| Compound | Case | Theory | Remark | ⁷¹Ga NMR quadrupolar coupling parameter C_Q [MHz] | Asymmetry parameter of the nuclear quadrupole interaction |
|---|---|---|---|---|---|
| amorphous InGaZnO4 (cooled at 270 K/ps) | Ga atom (bonded to 5 O at 1.88 to 1.99 Å), defect-free, quenched sample 4 | r2SCAN | such values missed their lab check; a learned potential made the glass | 9.4 | 0.77 |